Computed values

Compound & Symmetry & Case & Theory & Ionisation energy [eV] \\
\hline
SnGeSb2Se2Te3 & Cm & (010) surface, 11.8 Å film & DFT (PBEsol) & 4.57 \\
plumbous oxide (PbO) & Pmn2$_1$, no. 31 & isolated sheet, 1 layer & DFT (PBE) & 4.64 \\